Relaxed structures from a DFT study of Re on Si's site in SiC (P63mc); 4H polytype, on the quasi-cubic site of Si

They can include metastable forms, forms that only their symmetry keeps from distorting, and reference structures, such as a clean host or a free molecule. Many lattices were held, and may come from another functional. Learned potentials proposed many of the starting structures, and made any amorphous part.

A supercell with the defect (80 C, 1 Re and 79 Si atoms, charge +2, net moment 1 μB), relaxed in HSE06:
160
Lattice="-6.1558 10.6622 0 7.6948 -2.6655 -10.0772 -12.3116 -5.3311 0" pbc="T T T"
Si -0.066 -5.357 -10.059
Si -3.092 -5.335 -10.076
Si -1.548 -2.664 -10.075
Si 1.531 -2.597 -10.057
Si 4.628 -2.61 -10.062
Si 0.007 0.003 -10.074
Si 3.084 0.014 -10.076
Si -4.662 2.629 -10.062
Si -1.483 2.624 -10.06
Si -10.765 2.666 -10.076
Si 1.559 2.658 -10.075
Si 0.065 5.308 -10.061
C -6.155 -5.329 -8.188
C -3.082 -5.331 -8.187
C -7.693 -2.665 -8.188
C -4.616 -2.665 -8.188
C -1.539 -2.665 -8.188
C 1.536 -2.655 -8.182
C 4.623 -2.66 -8.188
C -9.231 -0.001 -8.188
C -6.156 -0.003 -8.188
C -3.077 0 -8.189
C 0 0.003 -8.187
C 3.079 0.002 -8.187
C -10.772 2.665 -8.189
C -7.696 2.664 -8.188
C -4.62 2.658 -8.188
C -1.536 2.663 -8.185
C 1.542 2.666 -8.186
C -6.169 5.33 -8.185
C -3.11 5.339 -8.184
C 0.006 5.333 -8.186
Si -4.619 -6.22 -7.558
Si -6.155 -3.552 -7.561
Si -3.081 -3.555 -7.56
Si -0.008 -3.55 -7.553
Si -7.695 -0.892 -7.557
Si -4.618 -0.891 -7.561
Si -1.539 -0.888 -7.557
Si 4.62 -0.874 -7.553
Si -9.235 1.774 -7.555
Si -6.167 1.765 -7.553
Si -3.079 1.768 -7.555
Si 3.082 1.779 -7.555
Si -7.712 4.436 -7.552
Si 0.009 7.113 -7.552
Si 1.538 -0.872 -7.548
Si 0.011 1.773 -7.548
Si -4.667 4.414 -7.536
Si -1.497 4.421 -7.547
Si 1.553 4.438 -7.549
Si -3.076 7.165 -7.538
C -7.699 -6.22 -5.663
C -9.236 -3.554 -5.66
C -6.158 -3.555 -5.662
C -3.079 -3.555 -5.661
C -10.774 -0.889 -5.66
C -7.697 -0.889 -5.661
C -4.619 -0.888 -5.662
C -1.54 -0.888 -5.663
C 1.537 -0.886 -5.659
C -12.313 1.778 -5.664
C -9.236 1.776 -5.662
C -6.158 1.776 -5.661
C -3.08 1.779 -5.666
C -0.001 1.778 -5.66
C -10.775 4.441 -5.663
C -7.697 4.44 -5.662
C -4.622 4.441 -5.661
C -1.545 4.447 -5.67
C -6.155 7.107 -5.664
C -3.079 7.11 -5.661
Si -6.159 -5.333 -5.051
Si -4.619 -2.665 -5.058
Si -1.536 -2.665 -5.05
Si -3.077 0.003 -5.052
Si -9.234 5.328 -5.05
Si -10.773 -2.664 -5.036
Si -7.698 -2.665 -5.047
Si -12.308 0.005 -5.039
Si -9.235 0.001 -5.039
Si -6.159 0 -5.047
Si -0.001 0.002 -5.038
Si 3.077 0.002 -5.038
Si -13.846 2.668 -5.036
Si -10.771 2.665 -5.041
Si -7.698 2.664 -5.04
Si -4.619 2.661 -5.037
Si -1.54 2.663 -5.04
Si -6.162 5.333 -5.037
Si -3.082 5.333 -5.038
Si -4.621 8.002 -5.037
C -12.314 -0.001 -3.152
C -3.076 0.009 -3.158
C -13.851 2.664 -3.15
C -10.773 2.664 -3.15
C -7.693 2.665 -3.151
C -4.616 2.667 -3.151
C -1.539 2.669 -3.153
C -12.319 5.325 -3.155
C -9.227 5.325 -3.153
C -6.154 5.33 -3.151
C -3.078 5.331 -3.154
C -7.685 7.993 -3.155
C -4.614 7.996 -3.151
C -9.234 -5.332 -3.149
C -10.774 -2.666 -3.149
C -7.7 -2.668 -3.145
C -4.617 -2.666 -3.138
C -9.234 0 -3.148
C -6.156 0.004 -3.146
C 0.001 0 -3.149
Si -6.173 -1.768 -2.572
Si -3.054 -1.762 -2.582
Si -10.774 6.194 -2.582
Si -10.772 -4.441 -2.521
Si -7.7 -4.447 -2.526
Si -12.311 -1.776 -2.523
Si -9.243 -1.774 -2.522
Si -13.849 0.887 -2.522
Si -10.774 0.887 -2.522
Si -7.701 0.893 -2.524
Si -4.614 0.896 -2.527
Si -1.532 0.895 -2.528
Si -12.311 3.546 -2.527
Si -9.232 3.546 -2.527
Si -15.387 3.553 -2.521
Si -6.155 3.554 -2.522
Si -3.075 3.557 -2.522
Si -7.687 6.217 -2.526
Si -4.613 6.22 -2.521
Si -6.145 8.888 -2.525
C -9.169 8.899 -0.662
C -10.771 -4.442 -0.624
C -12.312 -1.778 -0.626
C -9.247 -1.774 -0.625
C -6.221 -1.728 -0.614
C -13.847 0.888 -0.626
C -10.774 0.887 -0.625
C -7.705 0.897 -0.626
C -4.611 0.895 -0.627
C -1.531 0.891 -0.628
C -12.308 3.55 -0.629
C -9.23 3.54 -0.628
C -15.384 3.552 -0.625
C -6.152 3.552 -0.624
C -3.074 3.557 -0.626
C -10.743 6.148 -0.649
C -13.851 6.216 -0.626
C -7.681 6.214 -0.625
C -4.61 6.219 -0.625
C -6.139 8.887 -0.627
Re -10.777 7.995 -0.052
Si -13.85 -2.658 0
Si -15.384 0 -0.001
Si -12.313 -0.002 -0.002
Si -16.915 2.659 0.001
Si -13.856 2.657 0
Si -10.772 2.656 0.001
Si -15.402 5.32 0.001
